First-principles data

VNiB [P-62m], double counting: fixed, bands: pbesol, kelvin: 600; PBEsol+DMFT at 600 K with a fixed double counting, paramagnetic; DMFT spectral gap in the paramagnetic state: 0.0 eV; DMFT mass enhancement: 1.28; γ_DMFT per f.u.: 3.7 mJ/(mol K²); largest PM-state long-lived site magnetic moment along one axis calculated with DMFT: 0.20 μB; largest unscreened (instantaneous) local moment along one axis within DMFT: 1.83 μB
Al₁₀FeMn [P312], double counting: fixed, bands: pbesol, kelvin: 600; PBEsol+DMFT at 600 K with a fixed double counting, paramagnetic; DMFT spectral gap in the paramagnetic state: 0.0 eV; DMFT mass enhancement: 1.73; γ_DMFT per f.u.: 32.8 mJ/(mol K²); long-time local moment from DMFT: 1.23 μB; equal-time local moment from DMFT: 2.35 μB